Simulation summary

| Crystal | Space group | Case | Method | Remark | Result |
|---|---|---|---|---|---|
| O vacancy near the interface between monoclinic HfO2(001) and amorphous SiO2, HfO2 on top | - | 0.6 Å deep in the a-SiO2 layer measured from interface 2, bonded to 1 Hf and 1 Si | HISS | one site in one model; the same calculation in HSE06 missed its lab check | U_eff = E(q+1) + E(q−1) − 2E(q) at q = 0 2.24 eV; U_eff = E(q+1) + E(q−1) − 2E(q) at q = -1 0.59 eV |
| diamond (C) | - | H(i)-C(i) associate, charge 0, spin 1/2, about Cs symmetry, nucleus: C with 4 C at 1.42 to 1.61 Å, 1.42 Å from the atom with the most spin | DD-PBE0 on HSE06 geometries | - | isotropic ¹³C hyperfine coupling constant -24.4 MHz; ¹³C anisotropic hyperfine parameter b (A∥ = a + 2b) -1.44 MHz; Voronoi spin population of the atom -0.001 electrons |
| one F atom replacing one O atom in a-InGaZnO4 at a reduced density of 5.24 g/cm³ | - | site: O, original bonds: O–Ga 1.81 Å, O–Ga 1.85 Å, O–Zn 2.01 Å | HISS | a learned potential made the glass; not checked against measurements; one site in one model; may include the glass's own relaxation; the ion has left its site, so it's more like an interstitial near a neutral vacancy | charge-state transition level (1-/1+) under the CBM -0.26 eV |
| pristine TiN(100) | - | reaction [C5H4N]* + Hf(NMe2)4 → NMe2* + [C5H4N]Hf(NMe2)3* (Hf(NMe2)4 = tetrakis(dimethylamido)hafnium) at a full inhibitor layer of pyridine (bound by pyridine → C5H4N* + ½ H2; 4.5 per nm²), lateral cell area: 1.78 nm² | optB88-vdW//r2SCAN+rVV10 | not checked against measurements; from a constrained structure, not a true saddle | apparent activation energy relative to the separated reactants 5.09 eV; activation barrier from the adsorbed state 5.95 eV |
| gaseous Si(NHtBu)2 | - | name: bis(tert-butylamido)silicon | ωB97M-V without VV10//ωB97X-D3(BJ) | not checked against measurements | mean static electronic polarisability 22.4 Å^3 |
| a-Ga-Zn-O (cation ratio Ga:Zn = 5:1) | - | O atom (bonded to 3 Ga; 3.80 Å from the defect) at an O vacancy holding one H (charge -1; as H on metal; the missing O was bonded to 2 Ga and 2 Zn; nearest metals Ga at 1.4 Å, Ga at 1.7 Å, Ga at 2.1 Å, Ga at 3.0 Å and Ga at 3.6 Å) | DFT-r2SCAN | such values missed their lab check; a learned potential made the glass; metals trap two of the electrons, and in HSE06 such forms are almost never as stable as charge +1 | oxygen-17 quadrupolar coupling C_Q 5.91 MHz; electric-field-gradient (EFG) asymmetry η 0.57 |
| surface reaction Al(CH3)2(ads) + TiCl4(ads) → Al(CH3)2Cl(ads) + TiCl3(ads) on Al-terminated Al3Ti(110) | - | - | harmonic transition-state theory on r2SCAN+rVV10//rev-vdW-DF2 | the same calculation in rev-vdW-DF2 missed its lab check on barriers; may include the slab's own magnetism; further bonds break past the saddle | common logarithm of the rate constant of the forward reaction in s⁻¹ per site, at 200 °C and unit coverages 7.3; common logarithm of the rate constant of the forward reaction in s⁻¹ per site, at 300 °C and unit coverages 8.3; common logarithm of the rate constant of the forward reaction in s⁻¹ per site, at 400 °C and unit coverages 8.9 |
| Si | - | B(Si)-Al(Si) associate, charge -1, spin 1/2, about C3v symmetry, nucleus: Si with 1 B at 2.04 Å and 3 Si at 2.39 to 2.40 Å, 2.04 Å from the atom with the most spin, mean of 3 alike | DD-PBE0 on HSE06 geometries | probably depends on the cell's size; rough, as it's sensitive to the k-mesh; the isotropic part lacks core polarization | ²⁹Si isotropic hyperfine coupling constant 7.84 MHz; anisotropic part b of the silicon-29 hyperfine interaction (where A∥ = a + 2b) -1.62 MHz |
| single Ti atom adsorbed on clean GaN(10-10) | - | - | r2SCAN+rVV10 | this method missed its lab check on barriers; the adatom is metastable, as it's lower once it enters or rearranges the surface; assumes that the spin changes freely along the path | Ea for hopping along the fast-diffusion direction 0.893 eV; Ea for hopping along the second-fastest diffusion direction 2.725 eV |
| additional O atom in a-WN | - | averaged over cells, excluding ZPE | DFT-r2SCAN | not checked against measurements; the glass itself settled at a site, which makes this unsure; one hop may have a higher saddle; an unconverged hop may be higher; leaves out a cell with no converged saddle; for H in metallic glasses such barriers are mostly above the measured ones; a learned potential made the glass | diffusion activation energy ED 2.31 eV |
| the aqueous equilibrium [SnF3(OH)3]²⁻ + HF ⇌ [SnF4(OH)2]²⁻ + H2O | - | - | PBE0-D3(BJ)/SMD//B3LYP-D4 with 12 explicit outer waters | not checked against measurements, and ωB97M-V/SMD's mean absolute error on binding constants is 1.8 log units | log10(Keq) at T = 25 °C 5.2 |
| α-quartz SiO2 | P3221 | Y on Si's site, net spin 1 μB at charge 0 and 0 μB at charge -1 | HISS + one-dimensional multiphonon theory with HSE06 coupling | it has rearranged away from the named sites; one vibration describes it poorly; the carrier changes its orbital on the way; from an extrapolated curve; other routes probably dominate; near or past the s-wave limit, so it only shows fast capture; such values missed their lab check badly, and real capture can be far faster | direct multiphonon hole capture cross-section at 300 K, charge state -1 1.8e-14 cm² |
| amorphous HfO2 film surface with an areal OH density of 6.7/nm² | - | reaction [C6H6N]* + MoCl5 → Cl* + [C6H6N]MoCl4 at a full inhibitor layer of aniline (bound by aniline + OH* → C6H6N* + H2O; 4.2 per nm²), supercell area 1.19 nm², p_gas = 10 Pa | transition-state theory on rev-vdW-DF2//r2SCAN+rVV10 | not checked against measurements; from a constrained structure, not a true saddle; one patch of a glass that a learned potential made; with estimated vibrations | log10(k_rev/s⁻¹) at 400 °C -3.5; log10 of the reactive sticking coefficient at 400 °C -10.4 |
| O-vacancy defect with NH added, near the a-Al2O3/a-InGaZnO4 heterointerface | - | z = 0.7 Å into amorphous InGaZnO4, with z = 0 at interface 2 | TASK | one site in one model; one charge is only metastable; the glass itself may hold the carrier; the same calculation in HSE06 missed its lab check | E(+1/0) − EV, with EV of amorphous InGaZnO4 -0.09 eV |
| a parallel bilayer of HfS2 on H-MoTe2 in AbA CaB stacking | - | sites lettered from the bottom, anions in capitals, strained to a common lattice | optB86b-vdW | not checked against measurements; rough, as the gap is nearly or fully closed; a negative gap means that bands overlap | calculated bandgap energy -0.01 eV |
| SrTiO3 perovskite | - | (111) film at +3% biaxial strain, space group Cc, pseudocubic axes a ≤ b ≤ c, single domain at 0 K and fixed strain | r2SCAN+rVV10 with PBEsol's Born charges and ε∞ | this method missed its lab check; the cell is polar, so this may be a frozen ferroelectric's response; omits the quantum motion that keeps real SrTiO3 non-polar | smallest principal static dielectric constant εs,min 48.6; second-largest eigenvalue of the total (electronic + ionic) dielectric tensor 64.1; max. principal static k-value 157 |